Computed values

the gas-phase dissociative electron attachment e⁻ + IrCp(CNMe) → Ir(CNMe) + Cp⁻ (CNMe: methyl isocyanide) was studied in PBE0-D3(BJ)//ωB97X-D3(BJ) (remark: not checked against measurements; a ground state's spin is unsure), where its minimum energy thermochemically required for the reaction at 0 K equals 1.44 eV.
Within RPBE, three-coordinated Si defect (2 × Si, 1 × O neighbors) near the interface of Si(001) with a SiO2/HfO2 stack, SiO2 next to the Si (0.6 Å into the Si from interface 1, the upper (001) face of Si against SiO2, total charge 0, reaction: Si-F + H2O → Si-OH + HF) (remark: one path at one site in one model; not checked against measurements) is found to have a forward reaction barrier of 1.08 eV, an Ea,rev of 2.90 eV and a ΔE = E_final − E_initial of -1.82 eV.
interstitial H in a non-crystalline In-Ga-Zn mixed oxide (In:Ga:Zn = 4:1:1 by moles of metal) (defect charge -1, H bridging Ga and In at 1.64 and 1.98 Å respectively, H to nearest O 2.52 Å) was studied in DFT-r2SCAN (remark: a learned potential made the glass; this method's wavenumbers just missed their lab check), where its maximum harmonic vibrational wavenumber of H equals 1720 cm⁻¹ and its q_Bader(H) equals -0.48 e.
As measured, Mo (Im-3m) has a work function of 4.5 eV (polycrystal, Kelvin probe). Within r2SCAN+rVV10 on rescaled PBEsol geometries, a cubic Mo(734) slab in Im-3m, cubic (unreconstructed (211) vicinal) (remark: not checked against measurements) is found to have an electron work function of 4.23 eV.
BCl3 adsorbed on H/Si(110) (1 H on each first-layer Si) (cell footprint 1.25 nm²) was studied in transition-state theory on HSE06-D3(BJ)//r2SCAN+rVV10 (remark: not checked against measurements), where its log10 of the molecular desorption rate constant in s⁻¹ at 150 °C equals 12.3 and its log10 of the molecular desorption rate constant in s⁻¹ at 250 °C equals 12.9.
the gas-phase dissociative electron attachment e⁻ + GeCp(OH) → Ge(OH) + Cp⁻ was studied in r2SCAN-D4//ωB97X-D3(BJ) (remark: not checked against measurements), where its minimum energy thermochemically required for the reaction at 0 K equals 1.06 eV.
Within DFT-r2SCAN, C_i near the SiO2/4H-SiC interface, polar (0001) and (000-1) faces (0.6 Å into the amorphous SiO2 from interface 2, the C face, (000-1), of 4H-SiC against SiO2, bonded to 1 C + 2 O at charge +2, bonded to 1 C + 1 H + 1 O + 1 Si at charge -2) (remark: one site in one model; shallow levels aren't counted; includes a wider rearrangement of the stack) is found to have a thermodynamically stable charge state with EF at the 4H-SiC valence band maximum of 2 e and a thermodynamically stable charge state with the Fermi level at the 4H-SiC CBM of 0.00 e.
Within r2SCAN with HSE06 band edges, Si on F's site in CaF2 in Fm-3m (with the pure elements as reservoirs) (remark: an unsure finite-size correction; not checked against measurements) is found to have an energy of defect formation with the Fermi level at the gap centre of 8.99 eV and a stable charge state q at midgap EF of 3 e.